crystal  symmetry  measured  method  remark  result
rhombohedral Sb2Te3 (0001)/cubic LaP (100) heterostructure  -  -  r2SCAN+rVV10 with HSE06 band edges  -  valence offset (film less substrate) -0.289 eV; conduction offset (film less substrate) -0.152 eV
HfRu2PtIn2  P4/mmm, #123  -  r2SCAN  -  shear modulus 83 GPa; Young's modulus 217 GPa
tetragonal Mo3B2 (201) on top of cubic BeS (110)  -  -  r2SCAN+rVV10  this method failed a lab check: work of separation  work of separation 1.50 J/m²
Fd-3m MgAl2O4(100) on Pm-3m SrTiO3(100), fit 2  -  -  r2SCAN+rVV10 with HSE06 band edges  -  valence offset (film less substrate) -1.25 eV; conduction offset (film less substrate) 2.68 eV
B4C  P-1, #2  B4C (R-3m): band gap = 2.09 eV (optical measurements)  HSE06  -  calculated least direct gap 3.80 eV
trigonal MgCl2 (0001) on top of tetragonal CuBSe2 (101)  -  -  r2SCAN+rVV10  -  work of separation 0.207 J/m²; shortest distance across 3.33 Å; interface dipole -0.143 eV
fcc Cu (111) on top of antifluorite Na2Te (111)  -  -  r2SCAN+rVV10  -  shortest distance across 2.55 Å; interface dipole 2.74 eV
Fm-3m SrF2(110) on I4/mmm Bi2O2Se(103), fit 2  -  -  r2SCAN+rVV10  -  work of separation 0.693 J/m²; shortest distance across 2.42 Å; interface dipole -1.12 eV
tetragonal Sn (110)/enargite-type Cu3PSe4 (110) interface  -  -  r2SCAN+rVV10 with HSE06 band edges  this method failed a lab check: a barrier's change between two metals on one substrate  electron barrier 0.568 eV; hole barrier 0.504 eV
cubic SrF2 (110)/tetragonal XeF2 (110) heterostructure, coincidence cell 3  -  -  r2SCAN+rVV10 with HSE06 band edges  -  valence offset (film less substrate) -0.619 eV; conduction offset (film less substrate) 4.57 eV
rock-salt KF (100) on top of orthorhombic Sb2S3 (100), coincidence cell 2  -  -  r2SCAN+rVV10  -  work of separation 0.207 J/m²; shortest distance across 2.33 Å; interface dipole -1.08 eV
R-3m CdCl2(0001) on I-42d MgSiAs2(110)  -  -  r2SCAN+rVV10 with HSE06 band edges  -  valence offset (film less substrate) -3.46 eV; conduction offset (film less substrate) -0.357 eV